formula & space group & system & theory & remark & result \\
\hline
CuCoS2 & P21/m, no. 11 & - & GGA-PBEsol & - & G_Hill 33.75 GPa; Young's modulus (Voigt–Reuss–Hill average) 92.41 GPa; highest zone-center phonon frequency of the computed cell 432.4 1/cm; polycrystalline Poisson's ratio ν (Hill average) 0.369; polycrystalline longitudinal sound velocity 5.703 km/s; polycrystalline transverse sound velocity 2.599 km/s \\
Ni2P2O7 (110) & C2/m, no. 12 & 9.9-Å-thick slab & vdW-DF-cx & not the ground state & maximum local spin moment 1.629 μ_B \\
Ba4CaInAl5 & P-6m2 & neutral Ba vacancy (14-fold site), 44-atom cell, from the pure elements & HSE & doubtful: it includes the strain energy of another functional's geometry & E_f 1.65 eV \\
Sn2Ge3Se4Te & Cm, no. 8 & - & HSE & - & volume per atom 26.3 A^3/atom \\
Ti2V10Cr3Mo & Pmmm, no. 47 & - & LDA & doubtful: it includes the strain energy of another functional's geometry & mixing enthalpy with respect to I4/mmm TiV5Mo2 and I4/mmm TiV5Cr2 2.223 meV per atom \\
A15 V3Pd & - & vanadium-site niobium, 1-in-24 replacement & r²SCAN & - & ΔE_sub 0.20 eV \\
Au3TaSe3S & R3m & - & r²SCAN & - & average electron effective mass 0.20 mₑ \\
MnCoNi2 & I4/mmm, no. 139 & - & GGA-PBEsol & without LO-TO splitting & maximum zone-center phonon frequency (no LO-TO splitting) 300 1/cm \\